First-principles data

CuNiP2O7 in P-1 | r2SCAN+U | spacing between the uppermost valence band and the next one of like spin: 0.00 eV
Ba2LuUO6 in I4/m | r2SCAN+U shifted to the HSE06 gap | photon energy hν at the 1 per micron onset of direct absorption: 5.36 eV | computed offset of the absorption onset above the band gap: 1.30 eV | photon energy hν at the 10 per micron onset of direct absorption: 5.54 eV | α at 589 nm (direct transitions only): 0.00 per μm | ideal PCE at 0.5 μm absorber thickness (direct transitions only): 0.0 %